DFT results

Within PBEsol, wurtzite AlN co-doped with Mg (16.7% of cation sites) and Hf (16.7% of cation sites) ((0001) film, equibiaxial strain 0%, one SQS realization (Al32Mg8Hf8N48), single polarization domain) (remark: not checked against measurements) is found to have a piezoelectric constant e33 of 2.45 C/m², a piezoelectric constant e31 of -0.70 C/m², a piezoelectric constant e15 of -0.30 C/m² and a piezoelectric constant e31,f of a clamped film of -2.10 C/m².